Simulation summary

Compound, Symmetry, System, Method, Remark, Result
OH-terminated α-cristobalite SiO2(101) with 4.9 single Si-OH groups per nm², -, "band of the bend of OH bonded to Si (mixed with the Si-O stretch of OH bonded to Si; motion of the slab's own bonds; 2 modes per cell) at the reacting site after the step O-MoOCl3* + H → O-MoOCl2* + HCl (earlier: MoOCl4 binds at O-H and loses Cl as HCl), 1.6 nm² surface cell", r2SCAN+rVV10, such values missed their lab check in r2SCAN+rVV10; the product may have lower forms, ω_harm (lowest mode of the band) 884 cm-1; ω_harm (highest mode of the band) 916 cm-1
rhombohedral LaAlO3, No. 167, "point defect Co_{Al}, charge 0, atom: O with 1 Al at 1.92 Å, 1 Co at 1.92 Å and 4 La at 2.48 to 2.87 Å, 1.9 Å from the defect", HSE06 ΔSCF on r2SCAN geometries, such values missed their lab check, "EB(O 1s) − EB(O 1s, perfect crystal) 0.00 eV"
non-crystalline Ga2O3, -, "O atom (bonded to 3 Ga; 2.60 Å from the defect) at interstitial H (charge -1; as H on metal; nearest metals Ga at 1.7 Å, Ga at 1.9 Å, Ga at 2.8 Å, Ga at 3.2 Å and Ga at 3.3 Å)", DFT-r2SCAN, such values missed their lab check; a learned potential made the glass; usually not the lowest form at this charge, ¹⁷O quadrupolar coupling constant C_Q 6.32 MHz; electric field gradient asymmetry parameter 0.69
GaAl7N8, Cm, "Ag on Ga's site, an ordered alloy", DFT-r2SCAN, -, "nearest-neighbor Ag-N distance (charge state -1) 2.13 Å; off-center distance of the Ag dopant, charge state -1 0.02 Å; nearest-neighbor Ag-N distance (charge state -2) 2.22 Å; off-center distance of the Ag dopant, charge state -2 0.12 Å"